First-principles data

* NiAs-type SnCu (P6₃/mmc, no. 194), uniaxial strain ε = +1% along [0001]: LDA (remark: doubtful) uniaxial stress (+ tensile, − compressive) 1.185 GPa
* rutile-type MgH₂, uniaxial strain ε = +0.5% along [110]: GGA-PBEsol (remark: doubtful) uniaxial stress (+ tensile, − compressive) 0.432 GPa
* sphalerite (ZnS), uniaxial strain ε = -0.75% along [111]: GGA-PBEsol (remark: doubtful) uniaxial stress (+ tensile, − compressive) -1.074 GPa